First-principles data

monoclinic HfO2 (space group P21/c), Nb on Hf's site next to Sr on Hf's site, charge 0, spin 1/2, about C1 symmetry, nucleus: O with 1 O at 2.08 Å and 4 Hf at 2.19 to 2.46 Å, 2.08 Å from the atom with the most spin by HSE06 (remark: this charge is never the stable one) => p-orbital spin population in the atom's PAW sphere 0.365 electrons
tetragonal SrTiO$_{3}$, vanadium substitutional on Ti, charge -1, spin 1, about C1 symmetry, nucleus: O with 1 Ti at 1.84 Å, 1 V at 2.03 Å and 2 Sr at 2.67 to 2.69 Å, 2.03 Å from the atom with the most spin by HSE06 (remark: some of the distortion may be the host's own) => oxygen-17 hyperfine interaction tensor eigenvalue closest to zero 3.63 MHz, ¹⁷O HFC principal value A$_{ii}$ (second largest in magnitude) 3.88 MHz, ¹⁷O principal hyperfine coupling constant (largest in magnitude) 4.83 MHz, core spin-polarisation contribution to A$_{iso}$(¹⁷O) -0.07 MHz